According to DFT-PBEsol, Ag substituting for Pd in La2Pd2O5 (P42/m) (1 in 8) has a net spin magnetic moment per cell of 1 μB and a maximum local spin moment of 0.307 μB.

At the r²SCAN+D4 level, In2SeS(110) surface (Pmn21) (3.8-Å-thick slab) shows a surface energy σ of 0.29 J/m^2.

At the SevenNet-l3i5 (machine-learned potential) level, Cu substituting for Ge in GeS2 (I-42d) (on 1 of 10 sublattice sites) shows a substitutional energy of 2.72 eV.

At the DFT-PBEsol level, RuPt(110) surface (P4/nmm) (7.6-Å-thick slab) shows a workfunction of 5.37 eV.

At the DFT-r2SCAN level, Li2BaAsP (Fmm2) shows a Voigt–Reuss–Hill shear modulus of 38.75 GPa, a Hill Young's modulus E_H of 89.73 GPa, a ΔE_mix vs. I4/mmm Li2BaAs2 and I4/mmm Li2BaP2 of 7.772 meV per atom, a Voigt-Reuss-Hill Poisson ratio ν_VRH of 0.158, a polycrystalline longitudinal sound velocity of 4.872 km s⁻¹ and a speed of sound (shear waves, polycrystal) of 3.105 km s⁻¹.

At the DFT-r2SCAN level, Ta5WC6 (C2/m) shows an electronic density of states near the Fermi level (within about 0.4 eV) of 0.345 states/eV per atom.

At the SOGGA level, CoNi2CuPt (C2) shows an electronic density of states near the Fermi level (within about 0.4 eV) of 1.229 states/eV per atom, a near-E_F spin polarization of -54.87 % and a maximum local spin moment of 1.806 μB.

According to DFT (LDA), CaPb4S5(100) surface (Immm) (8.3-Å-thick slab) (remark: doubtful: it includes the strain energy of another functional's geometry) has a surface energy σ of 0.56 J/m^2.